Computed values

rev-vdW-DF2 on r²SCAN+rVV10 geometries run on one Rh atom on free-standing monolayer 1H-WS2 with a vacancy of one W and three of its S neighbours (cut from the upper face) (remark: the same calculation in r2SCAN+rVV10 missed its lab check) finished: binding energy (at its deepest site, against the free atom, positive if bound) = 7.07 eV, energy relative to the free atom (at the transition state for passing through) = -6.05 eV, energy relative to an adatom on the pristine sheet (at its deepest site) = -4.08 eV, energy relative to an adatom on the pristine sheet (at the transition state for passing through) = -3.06 eV